DFT results

| Crystal | Symmetry | Case | Method | Result |
|---|---|---|---|---|
| AlNbO4 | C2/m | - | r²SCAN | convex hull distance ΔE_hull 39 meV atom⁻¹; cohesive energy of the solid 6.62 eV per atom; calculated density 4.32 g/cc |
| U3NpOs2 | Cm | 237Np Mössbauer effect | r²SCAN | Np isomer shift relative to NpAl2 -11 mm/s |
| K3MnO3 | P2_1/c | - | r²SCAN+U | average Bader volume of K 20.1 Å³; average Bader volume of Mn 12.6 Å³; average Bader volume of O 17.9 Å³ |
| Mn2VF6 | P4_2/mnm | - | r²SCAN+U | elastic stiffness constant C11 109 GPa; elastic stiffness constant C12 91.0 GPa; elastic stiffness constant C13 78.3 GPa; elastic stiffness constant C33 178 GPa; elastic stiffness constant C44 28.9 GPa; elastic stiffness constant C66 77.8 GPa |